DFT results

isolated HfO₂(111) slab of 5 cation planes built from the cubic P4̄3m phase, with 4 H2O taken up on each face per 44 Å² cell
functional: LDA on r2SCAN+rVV10 geometries
remark: not checked against measurements; the film left that phase as it relaxed, and what it became depends on the search
slab energy in excess of the bulk crystal and free H₂O at 0 K, divided by the total area of both surfaces: -0.649 J/m^2
relative energy (references: bulk monoclinic P21/c and free H₂O, 0 K): -52.0 meV per cation

isolated slab with 6 metal-atom layers built from bulk ferroelectric Pca21 ZrO₂ in the (001) orientation, polar axis c, with 1 × (O replaced by 2 F) on each face per 27 Å² cell, faces named by its polarization as cut
functional: r2SCAN+rVV10
remark: not checked against measurements; the film left that phase as it relaxed, and what it became depends on the search
surface excess energy per unit area, averaged over the top and bottom surfaces and referenced to the crystal and free HF and H₂O at 0 K: -0.017 J/m^2
ΔE vs. bulk m-phase (P21/c) and free HF and H₂O at 0 K: 30.0 meV per cation
vacuum level offset ΔE_vac (positive polar face minus negative polar face): 0.00 eV

isolated slab with 10 metal-atom layers built from bulk ferroelectric Pca21 Hf₀.₅Zr₀.₅O₂ in the (011) orientation, polar axis c, Hf and Zr in alternate planes, bare
functional: PBEsol on r2SCAN+rVV10 geometries
remark: not checked against measurements; includes the effect of the field from its faces' net charge; it may have no barrier to the lower form; only metastable
slab energy in excess of the bulk crystal divided by the total area of both surfaces: 1.842 J/m^2
relative energy ΔE referenced to monoclinic P21/c bulk: 486.1 meV per cation

2-cation-layer rutile (P42/mnm) GeO₂(101) slab in vacuum, bare
functional: LDA on r2SCAN+rVV10 geometries
remark: not checked against measurements; the film left that phase as it relaxed, and what it became depends on the search
slab energy in excess of the bulk crystal divided by the total area of both surfaces: 1.346 J/m^2
energy difference ΔE relative to the bulk tetragonal rutile (P42/mnm) phase: 972.7 meV per cation
size of the vacuum-level shift from one face to the other: 0.00 eV

a free-standing (10-11) film of 3 cation layers cut from hexagonal (P-3m1) La2O3, indexed on a 3.9 × 3.9 × 6.1 Å cell, bare
functional: r2SCAN on r2SCAN+rVV10 geometries
remark: not checked against measurements; the film left that phase as it relaxed, and what it became depends on the search
slab energy in excess of the bulk crystal divided by the total area of both surfaces: 1.174 J/m^2
energy relative to the bulk hexagonal (P-3m1) phase: 668.1 meV per cation
size of the vacuum-level shift from one face to the other: 0.79 eV

free-standing wurtzite (P6_3mc) AlN(0001) slab with 3 cation layers, bare, faces named by its polarization as cut
functional: one-shot HSE06 on r2SCAN+rVV10 orbitals and geometries
remark: not checked against measurements; the film left that phase as it relaxed, and what it became depends on the search
slab energy in excess of the bulk crystal divided by the total area of both surfaces: 1.777 J/m^2
energy above the bulk wurtzite phase (P63mc): 616.0 meV per cation

a free-standing (0001) film of 10 cation layers cut from wurtzite (P63mc) GaN, bare
functional: r2SCAN+rVV10
remark: not checked against measurements; the relaxation didn't fully converge; unsure, as the film's gap is nearly or fully closed in r2SCAN+rVV10; includes the effect of the field from its faces' net charge
slab energy in excess of the bulk crystal divided by the total area of both surfaces: 3.566 J/m^2
energy above the bulk wurtzite phase (P63mc): 391.0 meV per cation

unsupported orthorhombic TiO₂(001) film (α-PbO₂ type, Pbcn, 2 cation layers), indexed on a 4.5 × 5.5 × 4.9 Å cell, bare
functional: LDA on r2SCAN+rVV10 geometries
remark: not checked against measurements; the film left that phase as it relaxed, and what it became depends on the search
slab energy in excess of the bulk crystal divided by the total area of both surfaces: 1.271 J/m^2
size of the vacuum-level shift from one face to the other: 0.00 eV

free-standing Al₂O₃(2̄01) (θ parent phase, C2/m, thickness of 4 cation layers), indexed on a 11.8 × 2.9 × 5.6 Å cell, bare
functional: one-shot HSE06 on r2SCAN+rVV10 orbitals and geometries
remark: not checked against measurements; the film left that phase as it relaxed, and what it became depends on the search
slab energy in excess of the bulk crystal divided by the total area of both surfaces: 1.294 J/m^2
energy relative to the bulk α (corundum, R-3c) phase: 460.2 meV per cation